First-principles data

initially bare TiN(100), then modified (N replaced by 2 O: 1.4 per nm²), recoil ejection of TiO from the surface, kick along the outward normal to the group TiO as a whole, which has 4 Ti-N and 1 Ti-O bonds to the surface and whose Ti lies 1.65 Å below the highest atom, 0.71 nm² cell at 0 K, one trajectory after a recoil of 7.51 eV by r²SCAN molecular dynamics -> restoring force on the TiO group at t = 170.93 fs 0.26 eV/Å